Calculated properties

Crystal & Symmetry & System & Functional & Quadrupole coupling eQVzz/h of ²⁷Al [MHz] & Net spin on the atom (in its Voronoi cell) [electrons] \\
\hline
corundum (aluminum oxide) & - & Hf(Al)–Va(O) center, charge 0, spin 1/2, about C1 symmetry, nucleus: Al with 5 O at 1.85 to 2.00 Å, 3.15 Å from the atom with the most spin & r²SCAN on HSE06 geometries & 1.82 & -0.029 \\
wurtzite AlN & P63mc & C on N's site next to C on N's site, charge +3, spin 1/2, about Cs symmetry, nucleus: Al with 4 N at 1.87 to 1.91 Å, 3.8 Å from the atom with the most spin, mean of 2 alike & DD-PBE0 on HSE06 geometries & -3.10 & 0.002 \\